Computed values

Q: What does rev-vdW-DF2 give for CuPtI6 (C2/m)?
A: The average volume per atom is 32.0 A^3/atom.